DFT results

4H-SiC/amorphous Al0.7Ta0.3O1.8 interface; dielectric-dependent PBE0 (remark: a learned potential made the glass); calculated insulator gap 6.64 eV
monoclinic ScTaO4(010)/rhombohedral AlF3(01-12) heterojunction; r²SCAN+rVV10 with HSE06 band edges; valence offset (film less substrate) 2.33 eV; conduction offset (film less substrate) -2.62 eV
Al3Sc(111) coating on CaF2(111) (fluorite structure); r²SCAN+rVV10; spacing 2.15 Å
Fe5SiB2 (space group I4/mcm); r2SCAN; shear modulus 127 GPa; Young's modulus 316 GPa
cubic CoS2(100) grown on cubic YSe(100); r²SCAN+rVV10; work of separation 1.83 J/m²; shortest distance across 2.59 Å; contact potential 2.35 eV
cubic VH2(111) grown on cubic La(100); r²SCAN+rVV10; work of separation 1.91 J/m²; shortest distance across 2.36 Å; contact potential 1.71 eV
IrRh3 (space group #139); r2SCAN; volume 13.8 Å³ per atom
cubic InP(111)B grown on trigonal Ge2Sb2Te5(0001); r²SCAN+rVV10; work of separation 0.413 J/m²; shortest distance across 3.16 Å; interface dipole 0.381 eV